First-principles data

Fe13Ge3 [Pm-3m], +0.75% equibiaxial strain in (001); DFT-PBEsol; magnetic moment per atom 1.55 μB/atom